Simulation summary

According to MACE-MPA-0 (machine-learned potential), tetragonal HfNbMn₂ (P4/mmm, No. 123) has a ΔE_f of -0.18 eV atom⁻¹.

According to PBEsol, indium-site cadmium in rhombohedral ScZn₃InO₆ (R3m, No. 160) (1 in 4) (remark: doubtful: the moment doesn't fit the electron count, so bands are partly filled on this k-mesh) has a total magnetic moment per cell of 0.872 μ_B and a largest atomic spin magnetic moment of 0.116 μ_B.

At the r2SCAN level, tetragonal TiVIn (I4mm, No. 107) shows a net magnetization of 0.60 μB per atom.

According to rev-vdW-DF2, Hf2TiSnTe2S6 (Pm) has a ΔE_f of -1.15 eV atom⁻¹.